Compound & Symmetry & Functional & Incompressibility [GPa] \\
\hline
HgCd$_{4}$Se$_{2}$Te$_{3}$ & Imm2 & PBEsol & 45 \\